Computed values

Cd2V2O7 (C2/m, No. 12) / r²SCANh, of the electrons alone, at long wavelengths / birefringence 0.036 / refractive index 2.006
Hg2GeSiP4 (I-4) / r²SCANh, of the electrons alone, at long wavelengths / birefringence 0.052 / refractive index 3.439